DFT results

1. Im-3m Nb(110) on Fm-3m RbBr(100): r2SCAN+rVV10 with HSE06 band edges (remark: this method failed a lab check: a barrier's change between two metals on one substrate) n-SBH 0.73 eV, p-SBH 4.63 eV
2. film of Sr(001) on MgF2(110): r2SCAN+rVV10 with HSE06 band edges n-SBH 1.33 eV
3. a-Si0.9P0.1O2.05/GaN heterojunction: r2SCAN with hybrid band edges (remark: a learned potential made the glass; this method failed a lab check: barrier for electrons) conduction band discontinuity (insulator minus the semiconductor) 4.011 eV
4. ErZn12 on 4H-SiC(0001): r2SCAN with HSE06 band edges (remark: this method failed its lab check; 4f levels left out) n-SBH 1.43 eV, p-SBH 1.71 eV